| Compound | System | Functional | Remark | Result |
|---|---|---|---|---|
| OH/NH-covered β-Si₃N₄(0001), with 6.0 OH nm⁻² and 6.0 NH nm⁻² | reaction [C4H12NSi]* + Ru(tmm)(CO)3 → [C4H12NSi]Ru(tmm)(CO)2* + CO (Ru(tmm)(CO)3 = tricarbonyl(trimethylenemethane)ruthenium) at a full inhibitor layer of bis(dimethylamino)dimethylsilane (bound by SiMe2(NMe2)2 + H* → SiC4H12N* + C2H7N; 2.0 per nm²), 1.50 nm² supercell | HSE06-D3(BJ)//r2SCAN+rVV10 | not checked against measurements; an unconfirmed saddle; the slab has a lower form | apparent barrier (transition state vs. separated reactants) 1.54 eV; activation energy from the adsorbed state 2.00 eV |
| amorphous-phase Zn₂SiO₄ | reaction Zn-O + H2O → Zn-OH + H-O of one molecule with one Zn-O bond, a single bond of length 1.93 Å selected for low TS energy, target Zn bound to 4 O, departing O bound to 1 Si plus 2 Zn at 107° and 117° from the bond | r2SCAN+rVV10 | barely checked against measurements; a learned potential made the glass; other bonds change too; probably about 0.2 eV too low, to judge by coupled cluster on molecules; the search is unsure in glasses with a metal; the attacked bond doesn't fully break | ETS (vs. free gas + empty glass) -0.83 eV |
| hydroxylated m-ZrO₂(1̄11) with 4.5 bridging OH/nm² | reaction O-H* + Hf(NMe2)4 → O-Hf(NMe2)3* + HNMe2 (Hf(NMe2)4 = tetrakis(dimethylamido)hafnium) at a full inhibitor layer of (dimethylamino)trimethylsilane (bound by SiMe3(NMe2) + H* → SiC3H9* + C2H7N; 3.0 per nm²), less one molecule per cell,, 1.33 nm² supercell | ωB97M-V//r2SCAN+rVV10 | not checked against measurements | apparent barrier (transition state vs. separated reactants) -0.51 eV; activation energy from the adsorbed state 0.56 eV; ΔE‡ shift of the TS level by the inhibitor (inhibited − uninhibited, best site on each) 2.12 eV; reaction energy with the products still adsorbed, referenced to the separated reactants -1.40 eV; overall energy change of reaction from isolated reactants to isolated products -1.32 eV |
| bare Ru(0001) surface | reaction HfCl4 → HfCl3* + Cl* at a full inhibitor layer of trimethoxy(propyl)silane (bound by Si(nPr)(OMe)3 → SiC6H15O3* + ½ H2; 1.9 per nm²), 1.57 nm² supercell | rev-vdW-DF2//r2SCAN+rVV10 | not checked against measurements; from a constrained structure, not a true saddle; the inhibitors move aside, over an unknown barrier; the top may be a constrained point on the way into the layer | apparent barrier (transition state vs. separated reactants) 0.03 eV; ΔE‡ shift of the TS level by the inhibitor (inhibited − uninhibited, best site on each) 2.35 eV |
| amorphous SiO₂ with 4.1 OH/nm² | reaction O-[C5H13O2Si]* + HfCp(NMe2)3 → O-Hf(C5H5)(NMe2)2* + [C5H13O2Si]NMe2 (HfCp(NMe2)3 = (cyclopentadienyl)tris(dimethylamido)hafnium) at a full inhibitor layer of trimethoxy(propyl)silane (bound by Si(nPr)(OMe)3 + H* → SiC5H13O2* + CH4O; 2.8 per nm²), 1.45 nm² supercell | rev-vdW-DF2//r2SCAN+rVV10 | not checked against measurements; from a constrained structure, not a true saddle; one patch of a glass that a learned potential made; the slab has a lower form | apparent barrier (transition state vs. separated reactants) 3.88 eV; activation energy from the adsorbed state 4.52 eV |
| amorphous Al₂O₃ with 7.2 OH/nm² | reaction Mo(CO)6 → Mo(CO)5* + CO at a full inhibitor layer of butylphosphonic acid (bound by BuPO3H2 + OH* → PC4H10O3* + H2O; 5.4 per nm²), 1.11 nm² supercell | ωB97M-V//r2SCAN+rVV10 | not checked against measurements; a structure isn't fully relaxed; from a constrained structure, not a true saddle; one patch of a glass that a learned potential made; the reference layer relaxed to a lower form; the slab has a lower form | apparent barrier (transition state vs. separated reactants) 11.88 eV; activation energy from the adsorbed state 12.40 eV |
| amorphous Ta2O5 with 4.7 OH per nm² | reaction O-H* + Hf(NMe2)4 → O-Hf(NMe2)3* + HNMe2 (Hf(NMe2)4 = tetrakis(dimethylamido)hafnium) at a full inhibitor layer of (dimethylamino)trimethylsilane (bound by SiMe3(NMe2) + H* → SiC3H9* + C2H7N; 3.9 per nm²), 1.27 nm² cell | ωB97M-V//r2SCAN+rVV10 | not checked against measurements; from a constrained structure, not a true saddle; one patch of a glass that a learned potential made; the slab has a lower form | apparent barrier (transition state vs. separated reactants) 4.30 eV; activation energy from the adsorbed state 5.11 eV |
| Cu₂O(100) with a bridging OH density of 5.6 nm⁻², as a model of the native oxide on Cu | reaction O-H* + MoCl5 → O-MoCl4* + HCl at a full inhibitor layer of ethanol (bound by EtOH + OH* → C2H5O* + H2O; 5.6 per nm²), less one molecule per cell,, 1.43 nm² supercell | optB88-vdW//r2SCAN+rVV10 | not checked against measurements; an unconfirmed saddle | apparent barrier (transition state vs. separated reactants) -0.63 eV; activation energy from the adsorbed state 0.79 eV; ΔE‡ shift of the TS level by the inhibitor (inhibited − uninhibited, best site on each) 1.10 eV |
| amorphous MoO3 with 4.1 OH per nm² (a model of molybdenum's native oxide) | reaction Ru(tmm)(CO)3 → Ru(tmm)(CO)2* + CO (Ru(tmm)(CO)3 = tricarbonyl(trimethylenemethane)ruthenium) at a full inhibitor layer of acetic acid (bound by AcOH + OH* → C2H3O2* + H2O; 4.1 per nm²), less one molecule per cell,, 1.46 nm² cell | optB88-vdW//r2SCAN+rVV10 | not checked against measurements; a structure isn't fully relaxed; from a constrained structure, not a true saddle; one patch of a glass that a learned potential made; the reference layer relaxed to a lower form | apparent barrier (transition state vs. separated reactants) 0.98 eV; activation energy from the adsorbed state 1.70 eV; ΔE‡ shift of the TS level by the inhibitor (inhibited − uninhibited, best site on each) 0.08 eV |
| amorphous HfO₂ with 6.7 OH/nm² | reaction Hf(NEtMe)4 → HfC12H32N4(H)* (in which the surface's O-H bond parts, with what it took from the surface in brackets; Hf(NEtMe)4 = tetrakis(ethylmethylamido)hafnium) at a full inhibitor layer of (dimethylamino)trimethylsilane (bound by SiMe3(NMe2) + H* → SiC3H9* + C2H7N; 2.5 per nm²), 1.19 nm² supercell | HSE06-D3(BJ)//r2SCAN+rVV10 | not checked against measurements; an unconfirmed saddle; one patch of a glass that a learned potential made | apparent barrier (transition state vs. separated reactants) -0.35 eV; activation energy from the adsorbed state 0.73 eV; ΔE‡ shift of the TS level by the inhibitor (inhibited − uninhibited, best site on each) 1.40 eV |
| bare W(110) surface | reaction Ru(EtCp)2 → Ru(EtCp)* + EtCp* (Ru(EtCp)2 = bis(ethylcyclopentadienyl)ruthenium) at a full inhibitor layer of acetylacetone (enol) (bound by Hacac → C5H7O2* + ½ H2; 2.7 per nm²), 1.48 nm² supercell | optB88-vdW//r2SCAN+rVV10 | not checked against measurements; a structure isn't fully relaxed; from a constrained structure, not a true saddle; the inhibitors move aside, over an unknown barrier | apparent barrier (transition state vs. separated reactants) 4.53 eV; activation energy from the adsorbed state 5.49 eV; ΔE‡ shift of the TS level by the inhibitor (inhibited − uninhibited, best site on each) 7.29 eV |
| amorphous SiBCN network in which 8% of the atoms are hydrogen (simulation cell Si₂₈B₂₄N₅₄C₈H₁₀) | reaction B-N + NH3 → B-NH2 + H-N of one molecule with one B-N bond, representative site, bond length 1.45 Å, first shell of attacked B: 2 N + 1 C, first shell of leaving N: 1 B + 2 Si at 104° and 116° to the bond | rev-vdW-DF2 on r2SCAN+rVV10 geometries | barely checked against measurements; the glass is a bond-switching model; this glass's gap and easiest reactions may be those of defects; probably about 0.2 eV too low, to judge by coupled cluster on molecules; the attacked bond doesn't fully break | ETS (vs. free gas + empty glass) 2.06 eV |
| amorphous Si4O5N2 | reaction Si-N + H2O → Si-OH + H-N of one molecule with one Si-N bond, at one 1.76 Å bond picked as typical, with the attacked Si bonded to 3 O and 1 N, and the leaving N to 3 Si at angles of 111° and 119° to the bond | r2SCAN+rVV10 | barely checked against measurements; a learned potential made the glass; probably about 0.2 eV too low, to judge by coupled cluster on molecules; the highest of 2 saddles | ETS (vs. free gas + empty glass) 1.44 eV; reaction barrier measured from the molecule's most stable state beside the bond 1.83 eV |
| porous organosilicate glass (SiCOH) with two methyl groups to three Si (modelled as Si27C18O45H54) | reaction Si-O + HCl → Si-Cl + H-O of one molecule with one Si-O bond, at one 1.64 Å bond picked for a low transition state, with the attacked Si bonded to 3 O and 1 C, and the leaving O to 2 Si at an angle of 133° to the bond | rev-vdW-DF2 on r2SCAN+rVV10 geometries | barely checked against measurements; the glass is a bond-switching model; probably about 0.2 eV too low, to judge by coupled cluster on molecules; a higher saddle may lie on the way | ETS (vs. free gas + empty glass) 0.85 eV; reaction barrier measured from the molecule's most stable state beside the bond 1.25 eV |
| bare Cu(111) | reaction Hf(NMe2)4 → C8H23HfN4* + H* (by C-H scission; Hf(NMe2)4 = tetrakis(dimethylamido)hafnium) at a full inhibitor layer of 1-octanethiol (bound by OctSH → C8H17S* + ½ H2; 6.1 per nm²), less one molecule per cell,, 1.48 nm² cell | rev-vdW-DF2//r2SCAN+rVV10 | not checked against measurements; from a constrained structure, not a true saddle | apparent barrier (transition state vs. separated reactants) 4.51 eV; activation energy from the adsorbed state 5.04 eV |
| amorphous hydrogenated silicon carbonitride (a-SiCN:H) containing 39 at.% hydrogen (Si₃₆N₂₂C₂₈H₅₄ model) | reaction Si-CH3 + HCl → Si-Cl + CH4 of one molecule with one Si-CH3 bond, at a representative 1.87 Å Si–C bond, with the attacked Si coordinated by 4 C, and the leaving C by 3 H and 1 Si at 111°, 111° and 112° to that bond | r2SCAN on r2SCAN+rVV10 geometries | barely checked against measurements; the glass is a bond-switching model; probably about 0.2 eV too low, to judge by coupled cluster on molecules; a higher saddle may lie on the way | ETS (vs. free gas + empty glass) 1.67 eV; reaction barrier measured from the molecule's most stable state beside the bond 2.02 eV |